Calculated properties

Formula & Space group & Case & Functional & Remark & Result \\
\hline
orthorhombic Ga₄N₂PSb & Amm2 & - & WC & - & density of states within about 0.2 eV of the Fermi level 0.163 states/eV per atom \\
monoclinic Ru₅Pt₃ & C2/m & - & r²SCAN & - & density of states within about 0.2 eV of the Fermi level 1.088 states/eV per atom \\
orthorhombic Ta₃W₃Ti₂ & Immm & P = 8 GPa & HSE & - & density of states within about 0.2 eV of the Fermi level 0.668 states/eV per atom \\
hexagonal HfScAl & P6₃/mmc & - & HSE & - & density of states within about 0.2 eV of the Fermi level 1.108 states/eV per atom \\
tetragonal NbMoAl₆ & P4/mmm & under uniaxial strain of -4.5% in the [001] direction & HSE & - & density of states within about 0.2 eV of the Fermi level 0.301 states/eV per atom; energy relative to the unstrained cell 27.86 meV/atom; uniaxial stress, positive in tension -12.70 GPa \\
tetragonal CaLaZn & I4mm & under uniaxial strain of +1.6% in the [100] direction & vdW-DF-C09 & - & density of states within about 0.2 eV of the Fermi level 0.797 states/eV per atom; mean Fermi velocity 3.057 10⁵ m/s; energy relative to the unstrained cell 1.345 meV/atom; uniaxial stress, positive in tension 0.750 GPa \\
tetragonal Ti₃Cr₂C₂N₃ & I4mm & - & GGA-PBEsol & - & density of states within about 0.2 eV of the Fermi level 0.512 states/eV per atom; spin polarisation near the Fermi level 16.15 %; largest spin moment on one atom 2.302 μB \\
Pb2TiBiSe6 & R-3 & -2% biaxial strain in the (0001) plane & r²SCAN & - & density of states within about 0.2 eV of the Fermi level 0.464 states/eV per atom; energy relative to the unstrained cell 3.292 meV/atom; mean in-plane stress, positive in tension -0.921 GPa \\
cubic CaInBr₆ & Fm3̄m & - & WC & - & density of states within about 0.2 eV of the Fermi level 1.067 states/eV per atom \\
tetragonal ordered TiIn₀.₅Al₀.₅ & P4/mmm & (100)-plane biaxial strain: +1.6% & r²SCAN & - & density of states within about 0.2 eV of the Fermi level 0.750 states/eV per atom; mean Fermi velocity 3.385 10⁵ m/s; energy relative to the unstrained cell 6.671 meV/atom; mean in-plane stress, positive in tension 3.601 GPa \\
monoclinic NbW₂AgAl₅ & C2 & (100)-plane biaxial strain: +1% & WC & - & density of states within about 0.2 eV of the Fermi level 0.546 states/eV per atom \\
Hf5TeS3 & Cm & - & SCAN+rVV10 & - & density of states within about 0.2 eV of the Fermi level 0.472 states/eV per atom \\
cubic TiAgF₆ & Fm3̄m & keeping the HfAgF₆ lattice & r2SCAN-L & - & density of states within about 0.2 eV of the Fermi level 0.728 states/eV per atom \\
trigonal Ni₇Al₂ & P3̄m1 & - & GGA-PBEsol & - & density of states within about 0.2 eV of the Fermi level 0.883 states/eV per atom \\
monoclinic HfSbO₄ & C2/m & - & rev-vdW-DF2 & - & density of states within about 0.2 eV of the Fermi level 0.377 states/eV per atom \\
1T-NbS2 & P-3m1 & -1.5% uniaxial strain along [0001] & mBEEF & - & density of states within about 0.2 eV of the Fermi level 0.608 states/eV per atom; mean Fermi velocity 4.476 10⁵ m/s \\
rhombohedral MgCuSSe & R3m & - & HSE & - & density of states within about 0.2 eV of the Fermi level 0.469 states/eV per atom \\
orthorhombic Cu₂Te & Cmcm & (010)-plane biaxial strain: +2% & mBEEF & - & density of states within about 0.2 eV of the Fermi level 0.397 states/eV per atom \\
orthorhombic Ga₃AlAsBi₃ & Pmm2 & - & WC & - & density of states within about 0.2 eV of the Fermi level 0.067 states/eV per atom \\
trigonal SnPt₂S₂Se₄ & P3m1 & under uniaxial strain of +1.2% in the [11̄00] direction & r2SCAN+D3(BJ) & doubtful: the average over energy may be far from the value at the Fermi level itself, and can even change the other way & density of states within about 0.2 eV of the Fermi level 0.094 states/eV per atom \\
Cd4Pd2GaAl & P-6m2 & - & HSE & - & density of states within about 0.2 eV of the Fermi level 0.183 states/eV per atom \\
cubic ScAu₄Sn & F4̄3m & keeping the ScCu₄Sn lattice & GGA-PBEsol & - & density of states within about 0.2 eV of the Fermi level 0.599 states/eV per atom \\
tetragonal ZrPt₆Ag & P4/mmm & (001)-plane biaxial strain: +2.4%, cell clamped out of plane & WC & - & density of states within about 0.2 eV of the Fermi level 0.949 states/eV per atom \\
orthorhombic Co₂RhNi₂Al₅ & Amm2 & (010)-plane biaxial strain: -0.5% & GGA-PBEsol & - & density of states within about 0.2 eV of the Fermi level 0.512 states/eV per atom; energy relative to the unstrained cell 0.722 meV/atom; mean in-plane stress, positive in tension -2.022 GPa \\